Calculated properties

According to PET-OMat-S (machine-learned potential), a neutral Nb antisite on the Rh site (Nb_Rh) in RhFeNb6 (Pm-3) (32-atom simulation cell, with respect to the elemental phases) has an E_f of 1.91 eV.
According to HSE, a neutral Ga vacancy (V_Ga) (site 3 of 4) in ordered GaP0.5Sb0.5 (P1) (32-atom simulation cell, with respect to the elemental phases) (remark: doubtful: it includes the strain energy of another functional's geometry) has an E_f of 2.94 eV.
According to GGA-PBEsol, a neutral N vacancy (V_N) (site 2 of 4) in NbTi4ZrN6 (P2/m) (24-atom simulation cell, with respect to the elemental phases) (remark: doubtful) has an E_f of 2.55 eV.
At the r²SCAN level, a neutral Ge vacancy (V_Ge) (site 6 of 11) in ordered Sn0.1875Ge0.6875Si0.125 (P3m1) (48-atom simulation cell, with respect to the elemental phases) shows an E_f of 1.82 eV.